Calculated properties

At the GGA-PBE level, a sheet of Mo3S5Te (+0.5% biaxial strain in its plane) shows a hole conductivity effective mass (directional harmonic mean) of 3.763 m₀, a strain-induced change in total energy of 0.519 meV per atom and an average in-plane stress (tensile positive) of 0.727 N/m.
According to GGA-PBEsol, SnSiGeO6 in P1 (+2.4% equibiaxial strain in (010)) (remark: doubtful) has a hole conductivity effective mass (directional harmonic mean) of 5.234 m₀.
According to TPSS, CdZn2S3 in P3m1 (-3.6% strain along [1-100], no Poisson relaxation) has a hole conductivity effective mass (directional harmonic mean) of 0.548 m₀, a strain-induced change in total energy of 13.06 meV per atom and a stress along the uniaxial loading direction (positive for tension) of -3.640 GPa.
At the GLLB-SC level, macedonite (PbTiO3) shows a hole conductivity effective mass (directional harmonic mean) of 0.606 m₀.